{"formula": "cation-codoped polar orthorhombic HfO2 containing Sr (6.25% of cation sites) and Mo (6.25% of cation sites)", "case": "stress-free, one quasi-random Hf28Sr2Mo2O64 cell", "xc": "DFT (LDA)", "remark": "not checked against measurements", "lattice constant a [Å]": 5.195, "lattice constant b [Å]": 5.008, "lattice constant c [Å]": 5.030}
{"formula": "acetylacetone (enol) adsorbed on bare α-Al2O3(1-102)", "case": "coverage 0.82 per nm², intact", "xc": "RPBE-D3//r²SCAN+rVV10", "remark": "at best metastable, as a reacted form is lower in r2SCAN+rVV10", "adsorption energy (negative if bound) [eV]": -1.65}
{"formula": "interstitial O near the interface of nitrided SiO2 on Si(110)", "case": "0.4 Å into the amorphous SiO2 from interface 2, bonded to 2 Si at charge 0", "xc": "hybrid DFT (HSE06)", "remark": "one site in one model; the defect moves or rebonds away from this site", "net spin moment (charge state 0) [μB]": 0.00, "length of the O atom's shortest bond, to Si (charge state 0) [Å]": 1.613, "intrinsic atomic orbital (IAO) charge of the O atom (charge state 0) [e]": -0.92}
{"formula": "(101)-oriented alpha-cristobalite SiO2 with 4.9 Q3 Si-OH surface sites per nm²", "case": "band of the antisymmetric Hf-N stretch of N bonded to two C and Hf (mixed with the rock of CH3 bonded to N; symmetric N-C stretch of CH3 bonded to N; one mode per cell) at the reacting site after the step Zn-O-H* + Hf(NMe2)4 → Zn-O-Hf(NMe2)3* + HNMe2 (earlier: ZnMe2 binds at O-H and loses Me as CH4, then H2O replaces the grafted group's Me with OH, releasing CH4), 1.6 nm² cell", "xc": "r²SCAN+rVV10", "remark": "not checked against measurements; the product may have lower forms", "infrared intensity (per cell, field normal to the surface) [km/mol]": 3.9}